Simulation summary

Crystal & Symmetry & Functional & ΔE$_f$ [eV atom⁻¹] & observed \\
\hline
rhombohedral BaPdCuGa & R3m, rhombohedral & DFT (r2SCAN) & -0.5 & - \\
tetragonal RuZn$_3$ & I4/mmm, tetragonal & DFT (r2SCAN) & -0.1 & - \\
tetragonal Ti$_2$IrB$_2$ & P4/mbm, tetragonal & DFT (r2SCAN) & -1.0 & - \\
V2O5 & P1 & r2SCAN+rVV10 & -2.4 & V2O5 (Pmmn): formation enthalpy -373 kcal/mol (298 K) \\
Cs2UBr2F4 & Immm & r2SCAN+U & -3.0 & - \\
tetragonal Sc$_2$MgCo & P4/mmm, tetragonal & DFT (r2SCAN) & -0.2 & - \\
orthorhombic ZrRhSi & Pnma, orthorhombic & DFT (r2SCAN) & -1.2 & - \\
monoclinic HAsTeO$_5$ & P2$_1$/c, monoclinic & r2SCAN+rVV10 & -1.2 & - \\